Computed values

According to HSE, Ag_Ga in beta-Ga2O3 (ground-state configuration in each charge state) (remark: the supercell may bias an open shell's anisotropy; not checked against measurements) has a slope of the formation energy with tensile biaxial strain in the (001) plane (charge +1, Fermi level at the valence band top) of -68 meV/% and a slope of the formation energy with tensile strain under uniaxial stress along [100] (charge +1, Fermi level at the valence band top) of 16 meV/%. At the HSE level, Cr_Hf in baddeleyite-type HfO2 (ground-state configuration in each charge state) (remark: the supercell may bias an open shell's anisotropy; not checked against measurements) shows a slope of the formation energy with tensile biaxial strain in the (001) plane (charge 0) of 180 meV/% and a slope of the formation energy with tensile strain under uniaxial stress along [100] (charge 0) of 34 meV/%. At the DD-r2SCAN level, N_i in beta-Si3N4 (No. 176) (ground-state configuration in each charge state) (remark: the supercell may bias an open shell's anisotropy; not checked against measurements) shows a slope of the formation energy with tensile biaxial strain in the (001) plane (charge 0) of -436 meV/%, a slope of the formation energy with tensile strain under uniaxial stress along [100] (charge 0, minimum over orientations) of -210 meV/% and a slope of the formation energy with tensile strain under uniaxial stress along [100] (charge 0, maximum over orientations) of -21 meV/%. At the r²SCAN level, the N_O–Sn_In center in InGaZnO4 (No. 10) (cation-ordered structure, lowest-energy configuration for each charge state) (remark: the pair may not be bound; the supercell may bias an open shell's anisotropy; not checked against measurements) shows a slope of the formation energy with tensile biaxial strain in the (001) plane (charge +1, Fermi level at the valence band top) of 89 meV/% and a slope of the formation energy with tensile strain under uniaxial stress along [100] (charge +1, Fermi level at the valence band top) of 13 meV/%. At the HSE level, the O_i–O_i center in α-Al2O3 (No. 167) (ground-state configuration in each charge state) (remark: the supercell may bias an open shell's anisotropy; not checked against measurements) shows a slope of the formation energy with tensile biaxial strain in the (001) plane (charge +2, Fermi level at the valence band top) of -449 meV/%, a slope of the formation energy with tensile strain under uniaxial stress along [100] (charge +2, Fermi level at the valence band top, minimum over orientations) of -211 meV/% and a slope of the formation energy with tensile strain under uniaxial stress along [100] (charge +2, Fermi level at the valence band top, maximum over orientations) of -117 meV/%. At the DD-r2SCAN level, Se_O in monoclinic ZrO2 (No. 14) (ground-state configuration in each charge state) (remark: the supercell may bias an open shell's anisotropy; not checked against measurements) shows a slope of the formation energy with tensile biaxial strain in the (001) plane (charge -1, Fermi level at the valence band top) of -373 meV/% and a slope of the formation energy with tensile strain under uniaxial stress along [100] (charge -1, Fermi level at the valence band top) of -68 meV/%. At the HSEsol level, the V_Mg–H_i center in MgO (ground-state configuration in each charge state) (remark: the supercell may bias an open shell's anisotropy; not checked against measurements) shows a slope of the formation energy with tensile biaxial strain in the (001) plane (charge +1, Fermi level at the valence band top, minimum over orientations) of -69 meV/%, a slope of the formation energy with tensile biaxial strain in the (001) plane (charge +1, Fermi level at the valence band top, maximum over orientations) of -14 meV/%, a slope of the formation energy with tensile strain under uniaxial stress along [110] (charge +1, Fermi level at the valence band top, minimum over orientations) of -32 meV/% and a slope of the formation energy with tensile strain under uniaxial stress along [110] (charge +1, Fermi level at the valence band top, maximum over orientations) of 0 meV/%. At the DD-r2SCAN level, Ir_i in α-quartz SiO2 (ground-state configuration in each charge state) (remark: the supercell may bias an open shell's anisotropy; not checked against measurements) shows a slope of the formation energy with tensile biaxial strain in the (001) plane (charge +2, Fermi level at the valence band top) of -64 meV/%, a slope of the formation energy with tensile strain under uniaxial stress along [100] (charge +2, Fermi level at the valence band top, minimum over orientations) of -60 meV/% and a slope of the formation energy with tensile strain under uniaxial stress along [100] (charge +2, Fermi level at the valence band top, maximum over orientations) of -11 meV/%.